First-principles data

Calculations on monoclinic InGa₃Al₂N₆ in Cm, No. 8 with LDA yield an electron effective mass of 0.22 mₑ. With PET-OMAD-S (machine-learned potential), we obtain for MoWO5 in I4mm a volume of 17 Å³ per atom.